Computed values

## amorphous In-Ga-Zn oxide (In:Ga:Zn = 3:1:1), Zn atom (bonded to 5 O; 2.70 Å from the defect) at an O vacancy holding one H (charge +1; as H on metal; the missing O was bonded to 2 In, 1 Ga and 1 Zn; nearest metals Ga at 1.7 Å, In at 2.2 Å, In at 2.3 Å, Zn at 2.7 Å and Ga at 3.2 Å)
HSE06 on r2SCAN geometries results
remark: such values missed their lab check; a learned potential made the glass; includes a lasting rearrangement of the glass
quadrupole coupling C_Q of ⁶⁷Zn: -26.7 MHz

## CHC on Al/Ir-terminated IrAl(110) with 15.6 preadsorbed Al atoms/nm², simulation cell of 1.02 nm² in the surface plane
rev-vdW-DF2 results
shortest bond from adsorbate C to surface Al: 1.86 Å
C-C bond length within the adsorbate: 1.44 Å
C-H bond length within the adsorbate: 1.10 Å

## hydroxylated m-HfO2(-111) (2.3 terminal + 2.3 bridging OH nm⁻²), recoil ejection of H from the surface, primary knock-on atom H in the topmost position, 1 H–O bond to the slab, directed along the normal toward vacuum, 1.31 nm² cell, 0 K
r2SCAN results
length of its H-O bond to the surface (before the kick): 0.96 Å
Bader charge of the kicked H (before the kick): 0.62 e
mean Bader charge of the O bonded to it (before the kick): -1.29 e

## an N dangling bond (backed by three Ga) near the interface of Al2SiO5 on GaN(0001), 1.0 Å into the GaN from interface 2, the N face, (000-1), of GaN against Al2SiO5, total charge 0, reaction: N-H → bare N + H on a nearby anion
RPBE results
remark: one path at one site in one model; not checked against measurements
forward barrier: 1.79 eV

## Ta2C [P-3m1], Nb in solid solution, rich limits from the elemental reference phases or the onset of spontaneous vacancy formation, neglecting secondary compound phases
PBEsol on r2SCAN geometries results
remark: the same calculation in r2SCAN missed its lab check
equilibrium activation energy of diffusion by Ta vacancies, from its most stable site (Ta-rich): 8.79 eV
equilibrium activation energy of diffusion by Ta vacancies, from its most stable site (C-rich): 7.79 eV

## ZrSiO4 [I41/amd], P on Si's site next to Y on Zr's site, in its lowest form at each charge
DD-r2SCAN results
remark: not checked against measurements
transition level above valence band (+1/0): 0.69 eV
pressure coefficient of the transition level's height above the valence band (+1/0): -10 meV/GPa
pressure coefficient of the transition level's depth below the conduction band (+1/0): 37 meV/GPa

## water attack on cluster-modeled SiO2 (Si(OH)F2-OSiH3) with Si-O bond rupture in aqueous solution, 1 further explicit water, in pure water, an alternative to the lowest path found, associative path
LC-ωPBE-D3(BJ)/SMD//B3LYP-D4 results
remark: this method missed its lab check
Gibbs energy barrier at 25 °C (largest rise from the reactants or any minimum reached first): 66.2 kJ/mol

## solid Rh(C12H15Si)(cod) (C12H15Si has SMILES C[Si](C)(C)[c-]1ccc2ccccc21), molecular crystal, space group Pbca, 8 formula units per primitive cell, hypothetical packing copied from the Co analogue
PBE0-D4//rev-vdW-DF2 results
remark: the same calculation in rev-vdW-DF2 missed its lab check on differences between like compounds
static sublimation energy (no vibrations): 113.9 kJ/mol
sublimation enthalpy at 298 K (estimated as the static energy minus 2RT): 108.9 kJ/mol
D4 dispersion part of the static sublimation energy: 135.2 kJ/mol

## hydrogenated amorphous silicon carbide (SiC:H) with 42% H (modelled as Si40C44H60), reaction Si-Si + H2S → Si-SH + H-Si of one molecule with one Si-Si bond, at one 2.39 Å bond picked for a low product, with the attacked Si bonded to 2 C and 2 Si, and the leaving Si to 1 H, 2 C and 1 Si at angles of 98°, 116° and 116° to the bond, with the molecule beside it, before it reacts
r2SCAN+rVV10 results
remark: the glass is a bond-switching model
distance from the attacked Si to the leaving Si: 2.38 Å
distance from the attacked Si to the molecule's S: 4.86 Å
distance from the molecule's S to the transferred H: 1.34 Å
distance from the leaving Si to the transferred H: 5.59 Å

## single Nb adatom at a square-microfacet (A-type) step on the Re(0001) surface
r2SCAN+rVV10 results
remark: this method missed its lab check on metal adatoms
adsorption energy at the step's foot, from the free atom (negative if bound): -7.448 eV

## bare monoclinic-phase ZrO2 (-111) substrate, C atom (bonded to 3 H and N; C-N 1.47 Å; one of 9 alike) of intact adsorbed Ta(NMe2)5, at a coverage of 0.75/nm²
r2SCAN ΔSCF on r2SCAN+rVV10 geometries results
remark: its lab check passed, but had no case like this; partly dissociated, with a bond stretched by over 18%
core-level C 1s binding energy (from the vacuum level of the adsorbate-free surface, calibrated to one measured line): 290.31 eV

## cuprite Cu2O, magnesium-vacancy pair (Mg_Cu–V_O), charge -1, atom: Cu with 1 O at 1.94 Å and 3 Cu at 2.41 to 2.48 Å, bonded to the defect's own Cu
PBEsol ΔSCF on r2SCAN geometries results
remark: such values missed their lab check, which had only other elements
core-level Cu 2p binding-energy shift (relative to the perfect crystal): -0.57 eV

## amorphous HfOF2, reaction Hf(acac)* + 3 F* → Hf vacancy + HfF3(acac)(g) at a top Hf atom (originally bonded to 6 F), lateral cell area of 1.39 nm²
ωB97M-V//r2SCAN+rVV10 results
remark: not checked against measurements; one site of one small amorphous model
desorption energy of the etch product: 3.42 eV

## substitutionally Sb-doped MgZnO2 (Pmc21, 6.25% of Zn sites, 1.3×10²¹ cm⁻³), ordered alloy, periodic neutral dopants, undoped r2SCAN lattice, site symmetry m, no SOC
TASK on r2SCAN geometries results
remark: not checked against measurements; another form is close in energy, and other methods may prefer it; one dopant per cell can't show mixed charge states; dopant states pin the Fermi level, so the carrier count is an estimate
number of free electrons per dopant: 0.51

## silicon dangling bond bonded to three N with P substituted for the silicon atom, near the interface of Si3N4 on the polar faces of GaN, interface 2 between GaN (N face, (000-1)) and amorphous Si3N4, 5.1 Å into the Si3N4
r2SCAN results
remark: one site in one model; not checked against measurements
passivation reaction energy (negative if exothermic) exchanging atoms with black P and Si (Fermi level at mid-gap of GaN): -0.05 eV

## near-interfacial O_i defect in an a-Al2O3/a-InGaZn4O7 stack, amorphous Al2O3 layer, 0.3 Å away from interface 2, bonded to 3 aluminum atom(s) when the charge is 0 and 3 when it is -2
HSE06 results
remark: one site in one model; the defect moves or rebonds away from this site
net spin moment (charge state 0): 0.00 μB
length of the O atom's shortest bond, to Al (charge state 0): 1.757 Å
intrinsic atomic orbital (IAO) charge of the O atom (charge state 0): -0.89 e